First-principles data

r2SCAN meta-GGA gives Sr5Zn2Sn (I4/mcm) a Zn 3d electron count per atom (filled states) of 10, a centroid of the occupied Zn 3d PDOS (EF = 0) of -7.25 eV, a Sn 5s electron count per atom (filled states) of 1.8, a centroid of the occupied Sn 5s PDOS (EF = 0) of -6.91 eV, a Sn 5p electron count per atom (filled states) of 4.4 and a centroid of the occupied Sn 5p PDOS (EF = 0) of -1.44 eV. r2SCAN+rVV10 predicts that Cs2Se (Fdd2) has a Cs 5p electron count per atom (filled states) of 6.0, an occupied Cs 5p band centre relative to the VBM of -8.57 eV, a Se 4p electron count per atom (filled states) of 5.4 and an occupied Se 4p band centre relative to the VBM of -0.27 eV. r2SCAN meta-GGA predicts that GaAu14Pd (Amm2) has a Ga 4p electron count per atom (filled states) of 2.3 and a centroid of the occupied Ga 4p PDOS (EF = 0) of -4.43 eV. r2SCAN meta-GGA gives Pt5Pd2Ni5 (C2/m) a Ni 3d electron count per atom (filled states) of 8.7, a centroid of the occupied Ni 3d PDOS (EF = 0) of -2.08 eV, a Pd 4d electron count per atom (filled states) of 9.3, a centroid of the occupied Pd 4d PDOS (EF = 0) of -3.14 eV, a Pt 5d electron count per atom (filled states) of 9.0 and a centroid of the occupied Pt 5d PDOS (EF = 0) of -3.61 eV. r2SCAN meta-GGA predicts that Co5LaP2 (Immm) has a P 3p electron count per atom (filled states) of 3.7 and a centroid of the occupied P 3p PDOS (EF = 0) of -5.22 eV. r2SCAN meta-GGA predicts that Zn5Mg7La (Imm2) has a La 5d electron count per atom (filled states) of 3.5, a centroid of the occupied La 5d PDOS (EF = 0) of -1.54 eV, a La 4f electron count per atom (filled states) of 0.1, a centroid of the occupied La 4f PDOS (EF = 0) of -1.11 eV, a Zn 3d electron count per atom (filled states) of 10 and a centroid of the occupied Zn 3d PDOS (EF = 0) of -7.54 eV. r2SCAN meta-GGA predicts that GaSc2F9 (P-3m1) has a Sc 3d electron count per atom (filled states) of 1.0, an occupied Sc 3d band centre relative to the VBM of -2.07 eV, a Ga 4s electron count per atom (filled states) of 0.4, an occupied Ga 4s band centre relative to the VBM of -5.08 eV, a Ga 4p electron count per atom (filled states) of 0.5 and an occupied Ga 4p band centre relative to the VBM of -3.02 eV. r2SCAN+rVV10 gives C23H38N2O (C2) a C 2p electron count per atom (filled states) of 2.9, an occupied C 2p band centre relative to the VBM of -4.84 eV, a H 1s electron count per atom (filled states) of 0.7, an occupied H 1s band centre relative to the VBM of -5.17 eV, an O 2p electron count per atom (filled states) of 4.7 and an occupied O 2p band centre relative to the VBM of -2.96 eV. r2SCAN+rVV10 predicts that C14H13N3O7 (P-1) has a C 2p electron count per atom (filled states) of 2.7, an occupied C 2p band centre relative to the VBM of -4.57 eV, a H 1s electron count per atom (filled states) of 0.6, an occupied H 1s band centre relative to the VBM of -5.81 eV, an O 2p electron count per atom (filled states) of 4.5 and an occupied O 2p band centre relative to the VBM of -3.55 eV. r2SCAN+rVV10 gives Al2Hg3Se6 (R3) a Hg 5d electron count per atom (filled states) of 10, an occupied Hg 5d band centre relative to the VBM of -6.55 eV, an Al 3p electron count per atom (filled states) of 1.6, a Se 4p electron count per atom (filled states) of 4.8 and an occupied Se 4p band centre relative to the VBM of -2.56 eV. r2SCAN meta-GGA gives MgCaSi2 (Pnma) a Si 3p electron count per atom (filled states) of 3.7 and a centroid of the occupied Si 3p PDOS (EF = 0) of -3.34 eV. r2SCAN meta-GGA gives TbNaSi2O6 (P21/c) a Tb 5d electron count per atom (filled states) of 1.2, an occupied Tb 5d band centre relative to the VBM of -2.42 eV, a Si 3p electron count per atom (filled states) of 0.9, an occupied Si 3p band centre relative to the VBM of -3.92 eV, an O 2p electron count per atom (filled states) of 5.1 and an occupied O 2p band centre relative to the VBM of -2.10 eV.